Calculations on LaErNi4Ga2 in P-6m2, no. 187 with PET-OMat-S (machine-learned potential) (remark: without LO-TO splitting) yield a highest-frequency Γ mode without LO–TO splitting of 239 cm-1.
With PET-OMat-S (machine-learned potential), we obtain for Cu2HgSnSeTe3 in Ama2, no. 40 (remark: without LO-TO splitting) a highest-frequency Γ mode without LO–TO splitting of 192 cm-1.